Computed values

Within rVV10, YAuOS (space group Cmme, #67) (+2% biaxial strain in the (001) plane, other dimensions held) is found to have a calculated smallest direct gap of 0.568 eV.
IrCoCu2Al6 (space group P-3m1, #164) (P-3m1 order with 0% unlike pairs) was studied in r2SCAN-L, where its density of states within about 0.4 eV of the Fermi level equals 0.285 states/eV per atom.